ZrInSeS in R3m; BEEF-vdW; enthalpy of formation -1.1 eV atom⁻¹
ordered Mg₀.₇₅Zn₀.₂₅S₀.₇₅Te₀.₂₅ in Pm; r²SCAN+rVV10; enthalpy of formation -1.4 eV atom⁻¹
Pd5Ge7 in I4mm; PBEsol; enthalpy of formation -0.3 eV atom⁻¹
CsNa2InCl6 in R3; HSE06; enthalpy of formation -1.7 eV atom⁻¹
CaPtGeH in P4/nmm; PBEsol; enthalpy of formation -0.7 eV atom⁻¹
SrLaAgSe₃ in Cmcm; r²SCAN; enthalpy of formation -1.8 eV atom⁻¹
Na₂HOCl in P2₁/m; LDA; enthalpy of formation -1.9 eV atom⁻¹
LaRhNiZn in R3m; HSE06; enthalpy of formation -0.5 eV atom⁻¹